DFT results

| Formula | Method | Remark | Hopping diffusion barrier in the easiest direction [eV] |
|---|---|---|---|
| a single Ru adatom on two layers of pseudomorphic Rh on Ru(0001) | r2SCAN+rVV10 | not checked against measurements; the program warned about an electronic state; functionals disagree on its spin; the slab's magnetism may be an artefact; the added element's arrangement is assumed | 0.187 |